r2SCAN gives ZrPtP [P-6m2] (element: Pt) an average Pt 4f7/2 screening shift of 0.75 eV.

r2SCAN predicts that BaPt2Bi2 intermetallic [P4/nmm] (element: Pt) has an average Pt 4f7/2 screening shift of 0.68 eV.